Calculated properties

| formula | space group | case | theory | remark | result |
|---|---|---|---|---|---|
| tetragonal AlHf$_{2}$Ge$_{4}$ | P$\bar{4}$m2 | - | r2SCAN | - | lattice constant a 3.746 Å; lattice constant c 9.292 Å |
| tetragonal Cu$_{2}$Au | I4/mmm | - | WC | doubtful: it includes the strain energy of another functional's geometry | formation energy -0.01 eV/atom |
| ε-InSe | P-6m2 | Rh substituting for In (site 2 of 2), 1 in 16 | HSE06+D3(BJ) | - | calculated gap between filled and empty levels 0.000 eV |
| LaNi2GeSb | P4/nmm | (110) surface, 4.3 Å film | PBEsol | - | density of states within about 0.2 eV of the Fermi level 0.776 states/eV per atom |
| KZnSb | P-6m2 | (11-20) surface, 9.0 Å film | optPBE-vdW | - | calculated band gap 0.72 eV |
| tetragonal Al$_{6}$Ni$_{3}$Co$_{2}$Ru | I4mm | - | PBEsol | - | density of states within about 0.4 eV of the Fermi level 0.517 states/eV per atom; largest spin moment on one atom 0.000 μB |
| orthorhombic ordered AlAs$_{0.5}$Sb$_{0.5}$(010) surface | Pmc2$_{1}$ | film 21.7 angstroms in thickness | PET-MAD-S 1.6 (machine-learned potential) | - | surface energy 0.62 J/m2 |
| rhombohedral SnTiZrS$_{6}$ | R3 | 2D form, 1 monolayer | rVV10 | - | mean distance to the nearest neighbour 2.489 Å; height between the outermost atoms 2.913 Å; lattice constant a 6.308 Å |
| triclinic CrV$_{2}$S$_{6}$ | P$\bar{1}$ | In incorporated on the Cr sublattice (In$_{\mathrm{Cr}}$), 1 of 4 replaced | PBEsol+DMFT | - | largest lasting moment of a d shell in the paramagnet 2.688 μB; largest instantaneous moment of a d shell 3.032 μB |
| orthorhombic Cu$_{4}$Ca$_{2}$GeAs$_{3}$ | C222 | - | r2SCAN | - | lattice constant a 5.787 Å; lattice constant b 5.807 Å; lattice constant c 10.37 Å |
| tetragonal Ag$_{3}$SiTe$_{4}$(100) surface | I$\bar{4}$2m | film 15.4 angstroms in thickness | TM | - | density of states within about 0.2 eV of the Fermi level 0.416 states/eV per atom |
| orthorhombic Pd$_{3}$Y$_{4}$Ge | Pmm2 | neutral Y vacancy (VY) (next to 4 Ge and 3 Pd), simulation box of 32 atoms | r2SCAN | - | density of states within about 0.4 eV of the Fermi level 0.626 states/eV per atom |
| tetragonal Mo$_{4}$Nb$_{5}$(110) surface | I4/mmm | film 6.8 angstroms in thickness | PBEsol | doubtful | density of states within about 0.2 eV of the Fermi level 1.148 states/eV per atom |
| orthorhombic Ga$_{4}$FeSr | Pmma | - | HSE06 | - | density of states within about 0.4 eV of the Fermi level 0.297 states/eV per atom; spin polarisation near the Fermi level -19.66 %; largest spin moment on one atom 2.567 μB |
| hexagonal ordered NaSe$_{0.5}$S$_{0.5}$ | P6$_{3}$mc | - | LDA | - | volume 22.0 Å³/atom |
| monoclinic NiHf$_{4}$Ge$_{4}$ | C2/m | Zr incorporated on the Hf sublattice (ZrHf) (14-fold site), 1 of 12 replaced | r2SCAN | - | substitution energy -0.31 eV |
| monoclinic ordered In$_{0.5}$Ga$_{0.375}$Al$_{0.125}$Sb | Cm | Cd incorporated on the Ga sublattice (CdGa) (site 2 of 3), 1 of 6 replaced | LDA | - | calculated gap between filled and empty levels 0.000 eV |
| AcFI$_{2}$ | - | Br incorporated on the I sublattice (BrI) in a sheet, 1 of 18 replaced | HSE06 | - | calculated widest gap near the Fermi level 4.479 eV; calculated gap between filled and empty levels 4.479 eV |
| monoclinic SnGe$_{5}$(010) surface | P2$_{1}$/m | H-passivated thin film, t = 4.1 Å | PBEsol | - | calculated band gap 1.66 eV |
| YZn2Ga2 | P4/nmm | (100) surface, 8.1 Å film | HSE12s | - | density of states within about 0.2 eV of the Fermi level 0.370 states/eV per atom |
| tetragonal Al$_{2}$In$_{5}$As$_{7}$ | I$\bar{4}$m2 | neutral As vacancy (VAs) (site 3 of 4), simulation box of 28 atoms | PBEsol | doubtful | net spin moment of the cell 0.407 μB; largest spin moment on one atom 0.039 μB |
| rhombohedral Ra$_{2}$AsI | R$\bar{3}$m | - | OFR2 | doubtful | hole mass (harmonic mean over directions) 1.440 m_e |
| Heusler FeCo2Ge | Fm-3m | Al substituting for Co, 1 in 16 | r2SCAN | - | lattice constant a 5.737 Å; mean distance from the doped site to its 8 nearest neighbours 2.551 Å; change in volume per atom 1.776 % |
| monoclinic ordered In$_{0.4}$Al$_{0.6}$As | Cm | neutral antisite In on the Al sublattice (InAl) (site 3 of 3), 30 atoms per supercell, pure elements as reference | BEEF-vdW | doubtful: it includes the strain energy of another functional's geometry | formation energy 0.78 eV |
| Ag3VSe4 | P-43m | neutral Ag interstitial, 32-atom cell, from the pure elements | mBEEF | doubtful: it includes the strain energy of another functional's geometry | formation energy 0.75 eV |
| orthorhombic LiNaTe(010) surface | Pnma | film 6.8 angstroms in thickness | HSE06 | - | surface energy 0.40 J/m2 |
| cubic ReK$_{3}$H$_{6}$(110) surface | Fm$\bar{3}$m | film 6.0 angstroms in thickness | PBEsol+SOC | - | largest spin moment on one atom 1.212 μB; largest orbital moment on one atom, in size 0.130 μB |
| orthorhombic ZnCa$_{3}$(100) surface | Pnma | film 7.9 angstroms in thickness | LDA | doubtful: it includes the strain energy of another functional's geometry | surface energy 0.74 J/m2 |
| hexagonal Hf$_{4}$GeC$_{2}$P(11$\bar{2}$0) surface | P$\bar{6}$m2 | film 8.3 angstroms in thickness | HSEsol | - | calculated band gap 0.00 eV |
| AlZr$_{3}$N | - | (110) thin film, ~10 Å thick | r2SCAN | - | density of states within about 0.2 eV of the Fermi level 0.796 states/eV per atom |
| tetragonal ZnCa$_{2}$NSb | P4/mmm | neutral antisite Zn on the Ca sublattice (ZnCa), 30 atoms per supercell, pure elements as reference | LDA | doubtful: it includes the strain energy of another functional's geometry | formation energy 3.32 eV |
| tetragonal Al$_{4}$Ru$_{5}$Ta | P4/mmm | - | N12 | - | density of states within about 0.4 eV of the Fermi level 0.576 states/eV per atom |